{"compound": "Mo3Ti3Sb2", "space_group": "R32", "method": "PET-OMat-S (machine-learned potential)", "bulk modulus B [GPa]": 166}
{"compound": "PdSrO3", "space_group": "P6_322", "method": "SevenNet-l3i5 (machine-learned potential)", "bulk modulus B [GPa]": 83}
{"compound": "Sn2Ru3Si", "space_group": "Cmmm", "method": "DFT-PBEsol", "bulk modulus B [GPa]": 209}
{"compound": "Mg6NPSb2", "space_group": "Fm-3m", "method": "GAM", "bulk modulus B [GPa]": 58}
{"compound": "AuZrCaLi", "space_group": "F-43m", "method": "PET-MAD-S 1.6 (machine-learned potential)", "bulk modulus B [GPa]": 65}
{"compound": "Mg4Cd3S6Se", "space_group": "R3m", "method": "DFT-PBEsol", "bulk modulus B [GPa]": 57}
{"compound": "ordered Ga0.4Al0.6P", "space_group": "C2", "method": "DFT-r2SCAN", "bulk modulus B [GPa]": 90}
{"compound": "GePb2C2Sn", "space_group": "P3m1", "method": "DFT-PBEsol", "bulk modulus B [GPa]": 65}
{"compound": "ZnZrHf3Mg", "space_group": "I4/mmm", "method": "DFT-PBEsol", "bulk modulus B [GPa]": 89}
{"compound": "Ga3Ru2Sr", "space_group": "P6/mmm", "method": "PET-MAD-S 1.6 (machine-learned potential)", "bulk modulus B [GPa]": 109}
{"compound": "Pb3ZrO8", "space_group": "C222", "method": "SevenNet-l3i5 (machine-learned potential)", "bulk modulus B [GPa]": 116}
{"compound": "ordered HgS0.8Te0.2", "space_group": "I-4m2", "method": "Stillinger-Weber (force field)", "bulk modulus B [GPa]": 61}
{"compound": "AlHf2B6", "space_group": "P6/mmm", "method": "DFT-PBEsol", "bulk modulus B [GPa]": 241}
{"compound": "Pd2Au", "space_group": "Immm", "method": "DFT-r2SCAN", "bulk modulus B [GPa]": 174}
{"compound": "Dy2AsO2", "space_group": "I4/mmm", "method": "SevenNet-l3i5 (machine-learned potential)", "bulk modulus B [GPa]": 70}
{"compound": "In2Cu2ZrY", "space_group": "P-6m2", "method": "DFT-PBEsol", "bulk modulus B [GPa]": 93}